DFT results

* bare Mo(110), (diethylamino)trimethylsilane adsorbed, 1.12 nm² cell: rev-vdW-DF2//r2SCAN+rVV10 (remark: this method missed its lab check on desorption) molecular adsorption energy, E(surface + molecule) − E(surface) − E(molecule) -0.95 eV
* gaseous ReO, name: rhenium monoxide: r2SCAN-D4//ωB97X-D3(BJ) (remark: not checked against measurements) vertical detachment energy (VDE) of the anion 1.52 eV
* dissociation of gaseous BH2(NCO) into BH2 and NCO: B2GP-PLYP-D3(BJ)//ωB97X-D3(BJ) (remark: not checked against measurements) BDE at 0 K 5.95 eV
* single silver adatom on suspended monolayer TiS2 (1T polytype) without defects: r2SCAN+rVV10 (remark: this method missed its lab check) E_bind at the most favourable binding site, free-atom reference, positive when bound 2.16 eV, transition-state energy for penetration relative to the free atom 0.71 eV, energy relative to bulk Ag at its deepest site 1.01 eV, transition-state energy for passing through the sheet, relative to bulk Ag 3.87 eV
* monoclinic (P21/c) HfO2 with Y on 12.5% of the cation sites and Nb on 12.5% of the cation sites, stress-free, one quasi-random Hf24Y4Nb4O64 cell: HSE06 hybrid DFT (remark: not checked against measurements) one third of the trace of the optical dielectric tensor 4.38
* the gas-phase dissociative electron attachment e⁻ + RuCpCl → RuCl + Cp⁻: ωB97M-V//ωB97X-D3(BJ) (remark: not checked against measurements; unsure, as CCSD(T) disagrees) 0 K thermochemical limit for the reaction 2.45 eV
* clean amorphous InGaZnO4 surface, etch step COF2(g) → COF (on 1 Ga and 1 O) + F (on 2 Zn) (COF2 breaking its C-F bond), 1.16 nm² cell: r2SCAN+rVV10 (remark: one patch of a glass that a learned potential made; the saddle covers only a later part of the step; charges from the smooth valence density) Bader charge of the reacting In atom at the transition state 1.85 e, Bader charge of the reacting O atom at the transition state -1.24 e, Bader charge of the reacting C atom at the transition state 2.38 e, Bader charge of the reacting F atom at the transition state -0.66 e
* molybdenum mononitride [Pnma], H interstitial (H(i)), another low site, H next to 3 Mo and 4 N, 1.73 Å from the nearest ideal Mo site: r2SCAN meta-GGA (remark: rough, from a coarse k-mesh) V_rel 2.8 Å3